| Crystal | Symmetry | Theory | Electron effective mass [m_0] |
|---|---|---|---|
| ZnCN2 (zinc carbodiimide) | R-3m, rhombohedral | r2SCAN+D3(BJ) | 0.68 |